DFT results

Calculations on triclinic Li7NbO6 in P1 (element: Li) with harmonic phonons in HSE06 (as a correction to r²SCAN's) yield a HSE06 rms displacement of Li along one axis at 0 K of 0.0831 angstrom and a HSE06 rms displacement of Li along one axis at 298 K of 0.115 angstrom.